DFT results

[r2SCAN meta-GGA] Mn5SSe3Te [R3m], lattice fixed to that of Zn5SSe3Te: mean distance to the nearest neighbour = 2.441 Å, mean distance from the Mn site to its 4 nearest neighbours = 2.476 Å
[r2SCAN meta-GGA] In2AlP2As [P-3m1], lattice fixed to that of In2AlP2Sb: mean distance to the nearest neighbour = 2.737 Å, mean distance from the As site to its 6 nearest neighbours = 2.946 Å
[r2SCAN meta-GGA] YZnAsO [P4/nmm], lattice fixed to that of LaZnAsO: mean distance to the nearest neighbour = 2.441 Å, mean distance from the Y site to its 4 nearest neighbours = 2.290 Å
[GGA-PBEsol] YSc3C2Se2 [P3m1], lattice fixed to that of YSc3C2S2: mean distance to the nearest neighbour = 2.418 Å, mean distance from the Se site to its 6 nearest neighbours = 2.704 Å